First-principles data

HfNi5As (space group P4/mmm), constrained to the TiNi5As lattice by r2SCAN → average nearest-neighbor distance 2.376 Å, mean distance d_avg of the 12 nearest atoms from the Hf site 2.578 Å
Hf3Nb3Ru4Ir2 (space group P4/mmm) by r2SCAN-L → mean density of states in a window of roughly ±0.4 eV centred on EF 0.969 states/eV per atom
Sc2AuAl4Ge2 (space group I4/mmm) by PBEsol → atomic volume 18 A^3/atom
perovskite YGaO3 (space group Pnma) by SCAN0 → calculated VBM–CBM gap 6.9 eV
Ba6Pt5O15 (space group R32) by HSE06 (remark: doubtful: a missing or small moment may come from starting with too little spin, or none) → calculated direct band gap 1.167 eV
ZnTa2O6 (space group P42/mnm), under biaxial strain of +1.5% in the (100) plane by r2SCAN → onset energy of strong light absorption (abs. coeff. 10/μm) 3.911 eV, optical reflectivity at a wavelength of 589 nm 16.66 %, real part of the complex refractive index at 589 nm 2.379, k at 589 nm 0.000, real part of the complex refractive index at 193 nm 1.820
YTaPb (space group P4/nmm), constrained to the YTaGe lattice by r2SCAN → average nearest-neighbor distance 2.886 Å, mean distance d_avg of the 9 nearest atoms from the Pb site 2.915 Å
SrCa5Se6 (space group C2/m) by PET-OMat-S (machine-learned potential) → lowest zone-centre optic mode frequency (negative when imaginary) 95.77 cm-1
Mn2GeBr6 (space group P-31c) by MACE-MPA-0 (machine-learned potential) (remark: doubtful: it includes the strain energy of another functional's geometry) → E_rel (reference: P-31m ordering, 67% unlike pairs) 1.558 meV atom⁻¹
Lu2InSi2 (space group Immm) by PET-OMat-S (machine-learned potential) → Hill shear modulus 44.38 GPa, Young's modulus (Voigt–Reuss–Hill average) 112.6 GPa, isotropic Poisson ratio (VRH) 0.268, longitudinal wave velocity of the polycrystalline aggregate 4.104 km/s, polycrystalline shear wave velocity 2.310 km/s, Debye temperature derived from elastic moduli 278.2 K
Pd4In3Sn3 (space group P3m1) by LDA (remark: doubtful: it includes the strain energy of another functional's geometry) → ΔEf -0.4 eV per atom
MgMnCoPt (space group P-42m) by HSE06 → mean density of states in a window of roughly ±0.4 eV centred on EF 0.361 states/eV per atom, electron spin polarization in an energy window around EF -28.56 %, largest atomic spin magnetic moment 3.953 μB
CaCrF6 (space group R-3) by r2SCAN-L (remark: doubtful: it includes the strain energy of another functional's geometry) → ΔEf -3.1 eV per atom
ScTaS4 (space group P2/m) by rVV10 (remark: without LO-TO splitting) → highest phonon wavenumber at q = 0 (without LO–TO splitting) 347 cm-1
AgCu2PTe4 (space group Aem2) by HSE06 → calculated VBM–CBM gap 0.0 eV
SrMg5Pb2O (space group Cm) by PBEsol → d_avg (Pb site to first-shell neighbours) 3.345 Å